Relaxed structures from a DFT study of N on O's site next to Si on La's site in La2O3 (P-3m1); on the O site with 4 La at a mean 2.39 Å

They can include metastable forms, forms that only their symmetry keeps from distorting, and reference structures, such as a clean host or a free molecule. Many lattices were held, and may come from another functional. Learned potentials proposed many of the starting structures, and made any amorphous part.

A supercell with the defect (47 La, 1 N, 71 O and 1 Si atoms, charge -1, net moment 1 μB), relaxed in HSE06:
120
Lattice="0 13.6321 0 11.8057 -6.816 0 0 -6.816 -12.254" pbc="T T T"
O 5.877 3.41 -12.25
O 7.932 -6.858 -12.161
O 11.799 -6.73 -12.217
O 9.842 -3.404 -12.235
O 1.885 -3.003 -12.176
O 11.465 -0.191 -12.187
O 7.84 -0.047 -12.191
O 3.917 0.105 -12.204
O 4.249 -7.049 -12.148
La 9.834 -7.932 -10.751
La 0.006 -4.519 -10.785
La 3.934 -4.549 -10.803
La 1.948 -1.094 -10.769
La 5.888 -1.13 -10.758
La 1.986 5.705 -10.791
La 5.931 -7.971 -10.741
La 7.844 -4.589 -10.728
La 11.742 -4.518 -10.727
La 9.82 -1.141 -10.735
La 7.9 2.216 -10.732
La 3.985 2.278 -10.731
O 1.969 -5.66 -10.165
O 7.932 -9.168 -10.093
O 11.772 -9.073 -10.057
O 9.82 -5.674 -10.05
O 3.947 -2.281 -10.1
O 7.802 -2.332 -10.086
O 5.923 1.134 -10.069
O 1.95 1.271 -10.102
O 5.893 -5.66 -10.046
O 9.85 1.148 -10.03
O 0.034 4.545 -10.049
O 3.912 4.522 -10.044
O 5.927 -7.96 -8.27
O 9.803 -7.953 -8.304
O 7.854 -4.557 -8.252
O 0.017 -4.538 -8.317
O 3.922 -4.546 -8.329
O 11.761 -4.533 -8.27
O 1.969 -1.092 -8.302
O 5.909 -1.135 -8.32
O 7.887 2.242 -8.266
O 3.963 2.256 -8.281
O 1.982 5.734 -8.332
O 9.816 -1.155 -8.244
La 11.793 -9.068 -7.688
La 3.938 -2.272 -7.701
La 1.948 1.186 -7.69
La 3.921 4.549 -7.67
La 0.042 4.576 -7.666
La 1.965 7.974 -7.675
La 5.874 -5.684 -7.635
La 9.816 -5.711 -7.628
La 7.843 -2.283 -7.646
La 5.922 1.117 -7.638
La 9.875 1.128 -7.631
La 7.868 4.514 -7.65
O 11.773 -6.869 -6.19
O 1.987 3.461 -6.243
O 0.044 6.85 -6.15
O 7.889 -6.849 -6.08
O 5.825 -3.364 -6.112
O 1.98 -3.339 -6.131
O 3.945 -0.032 -6.134
O 7.807 -0.022 -6.085
O 5.913 3.381 -6.114
O 9.884 3.409 -6.094
O 3.94 6.842 -6.118
O 9.848 -3.454 -6.042
La 1.966 -1.16 -4.785
La 11.689 -4.482 -4.683
La 3.964 2.294 -4.715
La 9.832 -8.008 -4.619
La 3.954 -4.497 -4.582
La 5.888 -1.14 -4.613
La 7.853 2.229 -4.576
La 11.797 2.297 -4.58
La 2.005 5.737 -4.634
La 5.907 5.68 -4.586
La 7.933 -4.568 -4.533
La 9.85 -1.198 -4.549
O 1.921 1.15 -4.178
O 9.888 -5.779 -3.971
O 7.841 -2.281 -3.955
O 9.846 1.119 -3.952
O 5.855 1.159 -3.955
O 3.942 4.507 -3.978
O 0.102 4.56 -4.008
O 1.972 8.008 -3.958
O 0.089 -2.228 -3.914
O 3.848 -2.217 -3.901
O 7.842 4.503 -3.946
O 5.902 7.955 -3.941
Si 2.037 1.171 -2.472
O 5.954 -1.157 -2.208
O 1.968 -0.474 -2.177
N 3.487 2.017 -2.191
O 11.798 2.328 -2.156
O 9.792 5.643 -2.215
O 1.971 5.738 -2.221
O 3.933 9.135 -2.158
O 7.869 -4.626 -2.117
O 9.888 -1.111 -2.136
O 0.58 1.934 -2.15
O 7.825 2.235 -2.143
O 5.852 5.641 -2.144
La 7.936 -2.325 -1.554
La 0.055 4.435 -1.568
La 9.962 -5.687 -1.55
La 3.944 -2.169 -1.49
La 5.737 1.104 -1.538
La 9.842 1.151 -1.509
La 3.809 4.407 -1.55
La 7.839 4.52 -1.528
La 5.867 7.932 -1.507
La 1.96 7.987 -1.535
La 0.01 11.491 -1.501
O 1.967 10.522 -0.165
O 10.012 -3.526 -0.056
O 5.752 3.301 -0.075
